With r2SCAN+rVV10, we obtain for the reaction Al-O + H2O → Al-OH + H-O of one molecule with one Al-O bond in amorphous Al2O3 (at one 1.79 Å bond picked as typical, with the attacked Al bonded to 4 O, and the leaving O to 3 Al at angles of 125° and 134° to the bond, before the molecule comes) (remark: a learned potential made the glass) a Bader charge on the attacked Al atom of 2.49 e and a Bader charge of the leaving oxygen of -1.67 e.